{"formula": "Ga₇N₃P₄", "sg": "Cm, No. 8", "xc": "PBEsol", "computed energy separation between the highest filled and lowest empty states [eV]": 0.000}
{"formula": "PtS₂", "sg": "Fd-3m, No. 227", "case": "neutral S antisite on the Pt site, 24-atom host supercell", "xc": "PBEsol", "computed energy separation between the highest filled and lowest empty states [eV]": 0.355}
{"formula": "BeZn₄S₃Te₂", "sg": "R3m, No. 160", "case": "Ag incorporated on the Zn sublattice (site 3 of 4), x_Ag = 25%", "xc": "r2SCAN", "computed energy separation between the highest filled and lowest empty states [eV]": 0.000}
{"formula": "InAl₃B₂As₆", "sg": "P1, No. 1", "case": "Ge incorporated on the B sublattice (site 1 of 2), on 1 of 4 sublattice sites", "xc": "HSE06", "computed energy separation between the highest filled and lowest empty states [eV]": 0.000}